First-principles data

PBE+U predicts that LaCoF₆ (P4₂/mcm) has a largest spin moment on one atom of 3.280 μB.
PBE+D3(BJ) predicts that orthorhombic ZnSiN2 (Pna21) (-1.5% uniaxial strain along [010]) has a mean electron effective mass of 0.34 electron masses.
r2SCAN+D3(BJ) gives MoHfS₄ (P6̄m2) a volume of 20 Å³ per atom.
MEAM (force field) predicts that MnFe₂Co₂Ni₇ (Amm2) has a volume of 11 Å³ per atom.
In experiments on YScO3 (amorphous), the band gap is 6.0 eV (film). PBEsol predicts that yttrium scandate (R3̄c) has a calculated band gap of 3.8 eV.
MACE-MPA-0 (machine-learned potential) predicts that AgBGe (P6₃/mmc) (remark: doubtful: it relaxed to a cell whose proportions differ from the given one's by over 8%) has a volume of 15 Å³ per atom.
LDA gives WMoO6 (P4/mmm) (at 5 GPa) a density of states within about 0.2 eV of the Fermi level of 0.082 states/eV per atom.
PBEsol predicts that GeSi3O8 (Immm) has a calculated band gap of 3.8 eV.
rev-vdW-DF2 gives ScInN₂ (Cmmm) (remark: doubtful) a hole mass (harmonic mean over directions) of 0.741 m_e.
PBE gives Zr10Al6O (P-31m) a lattice constant a of 8.308 Å, a lattice constant c of 5.513 Å, a density of 5.493 g/cm³, a mean distance to the nearest neighbour of 2.636 Å, a shortest distance from Al to its first shell of neighbours of 2.872 Å and a longest distance from Al to its first shell of neighbours of 3.586 Å.
PBE+U gives La₈Co₄O₁₇ (C2) a formation energy of -3.0 eV per atom.
PBE+U predicts that Sr₃CrO₅ (I4/mcm) has a net magnetic moment of 0.2 μB per atom.
PBEsol predicts that MgScGaO₄ (R3m) (+1.6% biaxial strain in the (0001) plane) has a strain normal to the (0001) plane of -1.548 %.
revTPSS gives CuPt-ordered In₂AsSb (remark: doubtful: it includes the strain energy of another functional's geometry) a formation energy of -0.1 eV per atom.
LDA predicts that HfZrO4 (P-4m2) (+3% uniaxial strain along [110], other dimensions held) has a calculated band gap of 3.8 eV.
PBE+D3(BJ) gives W₃MoS₈ (Imm2) (-3% biaxial strain in the (010) plane, other dimensions held) (remark: doubtful) a mean electron effective mass of 0.44 electron masses.